* HoPo (space group I4/mmm), +3% biaxial strain in the (001) plane, other dimensions held: MS-PBEl magnetic moment 0.00 μB per atom
* Ca₂VO₄ (space group I4/mmm, No. 139): PBEsol+SOC magnetic moment 0.11 μB per atom
* CrZn (space group Pm-3m, No. 221): r²SCAN magnetic moment 0.00 μB per atom
* W₃VSe₈ (space group P-6m2, No. 187): r²SCAN+rVV10 magnetic moment 0.08 μB per atom